(11-20) NTiZr2 surface (P6_3/mmc, No. 194), film thickness 4.8 Å / DFT-HSE06 / density of states within about 0.2 eV of the Fermi level: 0.627 states/eV per atom
Pd6Cu5Ge (Cmmm), (010) surface, 12.6 Å film / r2SCAN+D3(BJ)-ATM / density of states within about 0.2 eV of the Fermi level: 0.299 states/eV per atom
(10-11) Pt2Sn3 surface (R-3c, No. 167), film thickness 11.1 Å / DFT-PBEsol (remark: doubtful) / density of states within about 0.2 eV of the Fermi level: 0.547 states/eV per atom
W3Mo4 (C2/m), (110) surface, 12.9 Å film / DFT-PBEsol / density of states within about 0.2 eV of the Fermi level: 0.689 states/eV per atom
Au2Ga2Y (I4/mmm, No. 139) / rMS-RPBEl / density of states within about 0.2 eV of the Fermi level: 0.449 states/eV per atom
(10-10) CuMg3Y2 surface (P6_3/mmc, No. 194), film thickness 15.2 Å / SG4 / density of states within about 0.2 eV of the Fermi level: 1.016 states/eV per atom
Ni2Sc2Zn, film with its surfaces parallel to the (010) planes, approximately 8 Å thick, indexed in the ordered unit cell, with Pt on the outermost Ni sites / HISS / density of states within about 0.2 eV of the Fermi level: 0.496 states/eV per atom / spin polarisation near the Fermi level: 17.60 % / largest spin moment on one atom: 0.363 μB
(10-10) GaIrV surface (P-62m, No. 189), film thickness 18.6 Å / DFT-r2SCAN (remark: doubtful: the cells may be in different spin or electronic states, so their differences needn't come from the stated change) / density of states within about 0.2 eV of the Fermi level: 0.669 states/eV per atom
Pd2Ni (I4/mmm), (100) surface, 6.8 Å film / DFT-r2SCAN / density of states within about 0.2 eV of the Fermi level: 0.853 states/eV per atom / spin polarisation near the Fermi level: -66.63 % / largest spin moment on one atom: 1.255 μB
ScZrZn3, (010) film, about 13 Å thick (on the ordered crystal's own axes) / PBEsol+SOC / density of states within about 0.2 eV of the Fermi level: 0.901 states/eV per atom
MnCo3Al2 (P4/mmm), (101) surface, 5.4 Å film / DFT-HSE06 / density of states within about 0.2 eV of the Fermi level: 0.272 states/eV per atom / spin polarisation near the Fermi level: 4.53 % / largest spin moment on one atom: 3.808 μB
(110) platinum surface (I4/mmm, No. 139), film thickness 7.1 Å / DFT-HSE06 / density of states within about 0.2 eV of the Fermi level: 0.919 states/eV per atom
Au4Pt5 (I4/mmm, No. 139) / DFT-r2SCAN / density of states within about 0.2 eV of the Fermi level: 0.678 states/eV per atom
(010) Al4CuNi2 surface (Amm2, No. 38), film thickness 4.1 Å / DFT-HSE06 / density of states within about 0.2 eV of the Fermi level: 0.409 states/eV per atom
(100) NSc3Si surface (P4/mbm, No. 127), film thickness 9.1 Å / DFT-r2SCAN / density of states within about 0.2 eV of the Fermi level: 0.839 states/eV per atom
(11-20) CuGeSr surface (P-6m2, No. 187), film thickness 12.5 Å / TM (remark: doubtful) / density of states within about 0.2 eV of the Fermi level: 0.525 states/eV per atom
AlCoCuIr, film with its surfaces parallel to the (110) planes, thickness ≈ 8 Å, Ga substituted for the outermost Al / DFT (LDA) / density of states within about 0.2 eV of the Fermi level: 1.151 states/eV per atom / spin polarisation near the Fermi level: -59.91 % / largest spin moment on one atom: 1.370 μB
(110) Hf4Pd surface (I4/mmm, No. 139), film thickness 9.0 Å / DFT-PBEsol / density of states within about 0.2 eV of the Fermi level: 1.123 states/eV per atom
In8Mg (I4/mmm, No. 139) / DFT-HSE06 (remark: doubtful) / density of states within about 0.2 eV of the Fermi level: 0.357 states/eV per atom
AlCu2 (Cmcm, No. 63) / DFT (LDA) / density of states within about 0.2 eV of the Fermi level: 0.275 states/eV per atom
(100) Ni5Pt2 surface (C2/m, No. 12), film thickness 11.9 Å / DFT-HSE06 / density of states within about 0.2 eV of the Fermi level: 0.218 states/eV per atom / spin polarisation near the Fermi level: 5.79 % / largest spin moment on one atom: 1.265 μB
SnTiNb2S8 (C2), sheet, 2 layers / r2SCAN+SOC / density of states within about 0.2 eV of the Fermi level: 0.399 states/eV per atom
(100) CHfTi2 surface (Cmmm, No. 65), film thickness 11.4 Å / DFT (LDA) / density of states within about 0.2 eV of the Fermi level: 1.069 states/eV per atom
(10-10) CrNbP surface (P-62m, No. 189), film thickness 22.1 Å / DFT-PBEsol / density of states within about 0.2 eV of the Fermi level: 0.780 states/eV per atom / spin polarisation near the Fermi level: -3.67 % / largest spin moment on one atom: 0.717 μB